DFT-PBEsol predicts that the (100) surface of Ba2SrFeO6 (I4/m) (11.8 Å film) has a mean distance to the nearest neighbour of 2.051 Å, a distance between the film's outermost nuclei of 10.93 Å and a shortest distance between two atoms of 1.750 Å.
DFT-PBEsol gives a (100)-cut slab of KNa$_{2}$VSe$_{4}$ (about 11 Å thick (on the ordered crystal's own axes), with S for the outermost Se) a mean distance to the nearest neighbour of 2.489 Å, a height between the outermost atoms of 10.01 Å and a distance from a replaced site to the nearest atom of the rest of the film of 2.111 Å.
DFT (r2SCAN) predicts that the (311) surface of BaSr (Fd-3m) (11.5 Å film) has a mean distance to the nearest neighbour of 4.150 Å, a distance between the film's outermost nuclei of 11.16 Å and a shortest distance between two atoms of 4.067 Å.
DFT (r2SCAN) predicts that a (100)-oriented surface of WVO$_{4}$ (Pmn2$_{1}$) (4.2 Å film) has a mean distance to the nearest neighbour of 1.818 Å, a distance between the film's outermost nuclei of 5.895 Å and a shortest distance between two atoms of 1.702 Å.
DFT (r2SCAN) gives a (100)-oriented surface of Ag$_{5}$Cu$_{3}$ (I4mm) (9.9 Å film) a mean distance to the nearest neighbour of 2.615 Å, a distance between the film's outermost nuclei of 8.086 Å and a shortest distance between two atoms of 2.429 Å.
DFT (r2SCAN) gives a (010)-oriented surface of ScTa$_{2}$Ru (Immm) (6.7 Å film) a mean distance to the nearest neighbour of 2.675 Å, a distance between the film's outermost nuclei of 4.517 Å and a shortest distance between two atoms of 2.613 Å.
DFT (r2SCAN) predicts that a (11$\bar{2}$0)-oriented surface of Ti$_{4}$NiGaN$_{2}$ (P$\bar{6}$m2) (5.9 Å film) has a mean distance to the nearest neighbour of 2.118 Å, a distance between the film's outermost nuclei of 4.406 Å and a shortest distance between two atoms of 1.928 Å.
DFT (r2SCAN) predicts that the (001) surface of NaReF6 (Fm-3m) (12.6 Å film) has a mean distance to the nearest neighbour of 1.926 Å, a distance between the film's outermost nuclei of 12.16 Å and a shortest distance between two atoms of 1.845 Å.